Calculated properties

When a (110) slab of L21 AlCu2Ti (top layer AlCu2Ti, then AlCu2Ti) is calculated with r2SCAN, the vertical relaxation of surface copper (negative towards the centre of the slab) is -0.04 Å, the vertical relaxation of surface titanium (negative towards the centre of the slab) is -0.01 Å and the vertical relaxation of surface aluminum (negative towards the centre of the slab) is 0.02 Å.